HSE06 gives monoclinic MnBaSO (space group P21/m) an average of the 2 shortest interatomic distances from the Mn site of 1.987 angstrom.